Calculated properties

[DFT (PBEsol)] InO3Sc in R3c: electron band mass = 0.39 mₑ
[optB86b-vdW] Al4As2InP3 in R3m, P = 1.5 GPa: calculated minimum direct band gap = 1.810 eV